| Formula | Symmetry | Case | Functional | Remark | Result |
|---|---|---|---|---|---|
| amorphous indium-zinc oxide (5:1 In:Zn) | - | O atom (bonded to 4 In at 2.17 to 2.29 Å), quenched sample no. 4, free of defects | HSE06 on r2SCAN geometries | such values missed their lab check; a learned potential made the glass | ¹⁷O NMR quadrupolar coupling parameter C_Q 2.76 MHz |
| amorphous indium-zinc oxide (1:1 In:Zn) | - | O atom (neighbours Zn at 1.84 Å (which has 4 O), Zn at 1.90 Å (4 O), In at 2.09 Å (5 O)), no defects, quench #5, broadening = 1 eV, energy calibrated to expt. ZnO peak | r2SCAN with a full core hole | such values missed their lab check; a learned potential made the glass | X-ray absorption onset E_onset at the O K edge (0.25 Mb criterion) 531.33 eV; O K-edge XAS centroid (528–548 eV) 538.49 eV; 1st peak energy in O K-XANES (of 4 peaks) 533.8 eV; energy position of oxygen K-edge XANES peak 2 of 4 537.3 eV; energy position of peak 3 of 4 in the O K-edge absorption spectrum 541.2 eV; photon energy of the 4th of 4 absorption maxima at the oxygen K edge 546.3 eV |
| β-Ga2O3 | C2/m | Al(Ga)-Fe(Ga) pair, 0 charge state, spin-5/2, at Ga sites with 6 and 6 O neighbors at average distances of 2.00 and 2.00 Å respectively, near-C1 symmetry | DD-PBE0 on HSE06 geometries | - | total net spin on aluminum atoms 0.00 electrons; total net spin on iron atoms 4.32 electrons; total net spin on gallium atoms 0.03 electrons; total net spin on oxygen atoms 0.64 electrons |
| H_i in a-In-Sn-Zn-O (In:Sn:Zn = 3:1:2) | - | avg. over sites | HISS | a learned potential made the glass; not checked against measurements | Ea,min (single proton hop to another O, q = +1) 0.67 eV |
| amorphous hydrogenated silicon carbide (a-SiC:H) containing 42 at.% hydrogen (Si40C44H60 model) | - | reaction Si-CH3 + CH3OH → Si-OCH3 + CH4 of one molecule with one Si-CH3 bond, one representative site: d(Si–C) = 1.89 Å, attacked Si neighbors 4 C, leaving C neighbors 3 H + 1 Si, ∠Si–C–X = 111°, 111°, 112° from this bond | transition-state theory on r2SCAN+rVV10 | not checked against measurements; the glass is a bond-switching model; no tunnelling or back reaction | decadic logarithm of the kinetic prefactor in s⁻¹ with the zero-point vibrational term at 900 °C 13.7 |
| ruthenium silicide (RuSi) | Pm-3m | Ir(Ru) center | RPBE on r2SCAN geometries | not checked against measurements | solution energy of Ir relative to bulk Ir and bulk Ru 0.47 eV |
| clean c-TaN(100) with a distorted structure | - | Co atom (bonded to 5 C; one of 2 alike) of intact adsorbed dicobalt hexacarbonyl tert-butylacetylene, adsorption density 0.65 nm⁻² | RPBE ΔSCF on r2SCAN+rVV10 geometries | not checked against measurements; the thin slab distorts; the surface is metastable, as it has a lower form; a lower magnetic state wasn't used; partly dissociated, with a bond stretched by over 18%; the slab is probably too thin, so it may be 0.4 eV off; less sure for a transition metal in a compound | core-level Co 2p3/2 binding-energy shift (relative to Co bonded to 5 C and Co in gaseous CCTBA, after adding the adsorbate-free surface's work function) -3.63 eV |
| α-quartz GeO2 | P3121 | V(Ge)-H(i) pair, charge 0, spin 1/2, about C1 symmetry, nucleus: O with 2 Ge at 1.74 to 1.75 Å, 2.9 Å from the atom with the most spin | HSE06 | - | ¹⁷O isotropic hyperfine coupling constant -8.05 MHz; ¹⁷O dipolar hyperfine coupling T (A∥ = a_iso + 2T) -2.53 MHz; nuclear quadrupole coupling constant of ¹⁷O -7.55 MHz; η_EFG 0.60; atomic spin population (Voronoi partitioning) 0.013 electrons; spin-up minus spin-down s occupation in the atom's PAW sphere 0.001 electrons |
| clean MgO(100) | - | band of the rock of CH3 bonded to Mg and Si (mixed with the rock of CH3 bonded to Si; the lower in wavenumber of 2 such; 2 modes per cell) at the reacting site after the step SiMe3(NMe2) → SiMe3* + NMe2*, simulation cell of 1.4 nm² | rev-vdW-DF2 | not checked against measurements; the product may have lower forms | surface-normal component of the infrared intensity per cell 0.4 km/mol |
| an SnS-type monolayer of PbGeTe2 (Ge and Te above, Pb and Te below) | - | relaxed from a polar start | HSE06 on r2SCAN+rVV10 geometries | not checked against measurements; another form is lower than the polar one | 2D electric polarization in the plane of the sheet 272 pC/m; electrostatic potential offset of the upper vacuum from the lower vacuum -0.708 V; Z_eff per metal atom over its polar displacement 5.2 e |
| an N dangling bond (backed by three Ga) with added H near the interface of HfO2 on GaN(0001) | - | 1.2 Å into the GaN from interface 2, the N face, (000-1), of GaN against HfO2 | r2SCAN | one site in one model; shallow levels aren't counted; a lower structure may be missing | charge state with the lowest formation energy at every Fermi level in the GaN gap 0.00 e |
| gas-phase abstraction Rh(EtCp)(CO)2 + Cl → Rh(cyclo[C(CH2CH2)CHCHCHCH])(CO)2 + HCl | - | - | r2SCAN-D4//ωB97X-D3(BJ) | the same calculation in ωB97M-V missed its lab check on transition metals' reaction enthalpies | enthalpy of reaction at 298 K -25.6 kJ/mol |
| reaction Ru(CO)4(g) + Al(CH3)3(g) → RuAl(s) + 3/2 C2H6(g) + 4 CO(g) | - | - | ωB97M(2) with measured sublimation enthalpies and rev-vdW-DF2's formation energy of the solid | the same calculation in ωB97M-V missed its lab check | ΔH(298 K) of reaction -1.07 eV |
| Hf-O bond cleavage in the Hf(OH)3-OTi(OH)3 cluster model of doped or mixed HfO2 by HF in aqueous solution | - | extra explicit H2O: 3, etchant: 1 mol/L, path: alternative to lowest found, mechanism: metal binds incoming group first | ωB97M-V/C-PCM//B3LYP-D4 | this method missed its lab check; the metal has fewer neighbors than in many solids, so may react far more easily than its film; the metal may hold too few waters; ωB97M-V's barriers on metals are below measured ones; forms with a further bridge, which can be much lower, were left out | overall free-energy barrier ΔG‡ (25 °C, largest climb from the reactants or any earlier minimum) 83.3 kJ/mol |
| non-crystalline In–Ga–Zn oxide with [In]:[Ga]:[Zn] = 2:1:3 | - | In atom (bonded to 5 O; 3.99 Å from the defect) at an O vacancy (charge +2; the missing O was bonded to 2 In and 2 Zn; nearest metals Zn at 1.8 Å, In at 2.6 Å, Zn at 2.6 Å, In at 2.7 Å and In at 3.4 Å) | LAK on r2SCAN geometries | such values missed their lab check, which had only other elements; a learned potential made the glass; includes a lasting rearrangement of the glass | quadrupole coupling constant C_Q of ¹¹⁵In 181 MHz |
| hydrogen-terminated Si0.5Ge0.5 (100)-(2×1) with singly capped dimer atoms, modified by adding 3.3 × 10¹⁴ cm⁻² of HF | - | recoil ejection of GeHSiF3 from the surface, 6.279 eV center-of-mass recoil of GeHSiF3 along the outward normal, with its Ge atom 3.13 Å below the highest atom and 2 Ge-Ge bonds to the substrate, cell area 1.22 nm², T = 0 K, one trajectory | r2SCAN molecular dynamics | - | surface-normal KE of GeHSiF3 at 19.3 fs 5.53 eV; surface-normal KE of GeHSiF3 at 40.3 fs 4.10 eV; surface-normal KE of GeHSiF3 at 64.3 fs 2.68 eV; surface-normal KE of GeHSiF3 at 95.8 fs 1.40 eV; surface-normal KE of GeHSiF3 at 143.8 fs 0.55 eV; surface-normal KE of GeHSiF3 at 224.8 fs 0.25 eV |
| Zr | P63/mmc | substitutional Cr on the Zr site at a prismatic ⟨a⟩ edge dislocation, 1/3⟨11-20⟩(1-100) slip system, line direction ξ = [0001], 1 defect per 10.2 Å of line length | RPBE on PBEsol geometries | the same calculation in r2SCAN missed its lab check in other metals | binding energy to the dislocation (positive = attractive) 0.41 eV |
| intermediate in the aqueous cleavage of the Si-Si bond of Si(OH)-Si at a corner of a ten-atom cage cut from silicon and capped with H, as on a (111) face (a cluster model of silicon) by HF with H3O⁺ | - | 3 further explicit waters, etchant at 1 mol/L, its parts already together, associative path; at this point: adduct | ωB97M-V/SMD//B3LYP-D4 | - | WBI(Si–Si_leaving) 0.94; net atomic charge of the silicon centre from intrinsic atomic orbitals 0.69 e; leaving Si atom charge (IAO) 0.18 e; WBI of the newly formed Si–F bond 0.34 |
| non-crystalline In–Ga–Zn oxide with [In]:[Ga]:[Zn] = 10:1:1 | - | O atom (bonded to 3 In and 1 Zn; 3.51 Å from the defect) at interstitial H (charge +1; as a hydroxyl; nearest metals Zn at 2.5 Å, In at 2.8 Å, In at 2.9 Å, In at 3.0 Å and In at 3.0 Å) | r2SCAN | such values missed their lab check; a learned potential made the glass; the structure isn't a minimum in HSE06; includes a lasting rearrangement of the glass | ¹⁷O NMR quadrupolar coupling parameter C_Q 3.42 MHz; quadrupolar asymmetry 0.69 |
| N on O's site near the interface of SiO2 on Si(001) | - | d = 0.3 Å into Si from interface 2, 2 bonded Si neighbours | HSE06 | one site in one model; this method missed its lab check | vertical trap level ET − EV(Si) for charge 0 → -1 0.45 eV; lattice relaxation energy following the vertical 0 → -1 transition 0.11 eV; vertical trap level ET − EV(Si) for charge -1 → 0 0.25 eV; lattice relaxation energy following the vertical -1 → 0 transition 0.09 eV; mass-weighted displacement ΔQ between charge states 0 and -1 1.1 amu^½ Å |
| Ge3N4 | P63/m | β-Si3N4-type structure, in tension along [10-10], other stresses relaxed | r2SCAN | - | minimum phonon frequency over q-points commensurate with a small supercell at a tensile strain of 20% (excluding acoustic modes at Γ, imaginary given as negative) 2.52 THz |
| clean ruthenium (0001) surface | - | ordered monolayer of the amine C18H39N (R-NH2 → RNH2*, R = octadecyl), coverage 4.54 molecules nm⁻², 2 per surface cell | optB88-vdW on rev-vdW-DF2 geometries | not checked against measurements | monolayer formation energy per molecule from the uncoated substrate and the vapor (negative values favorable) -3.06 eV |
| molybdenum silicide (Mo3Si) | Pm-3n | tin diffusing by the vacancy mechanism, substitutional on the Mo site, paired with V_Mo | optB86b-vdW on r2SCAN geometries | not checked against measurements | solute–vacancy binding energy (positive = attractive) 1.62 eV |
| Si(110), with one H on each top Si atom | - | etch step I2(g) → I (on a further Si) + I (on a further Si), with the surface's Si-Si parted, and Si-H formed (the first reaction of I2 near the Si-Si back bond of (*Si)(*SiH)2SiI), 1.25 nm² cell | transition-state theory on r2SCAN+rVV10 | this method missed its lab check on barriers; a lower path may exist; another bond may react more easily | log10 of the forward rate per vacant site (s⁻¹) from the gas at a reactant partial pressure of 1 Torr and 25 °C -15.1; log10 of the forward rate per vacant site (s⁻¹) from the gas at a reactant partial pressure of 1 Torr and 250 °C -8.0; log10 of the forward rate per vacant site (s⁻¹) from the gas at a reactant partial pressure of 1 Torr and 600 °C -4.1; log10 of the rate constant in s⁻¹ for reaction from the adsorbed state at 25 °C -11.0; log10 of the rate constant in s⁻¹ for reaction from the adsorbed state at 250 °C -1.1; log10 of the rate constant in s⁻¹ for reaction from the adsorbed state at 600 °C 4.2 |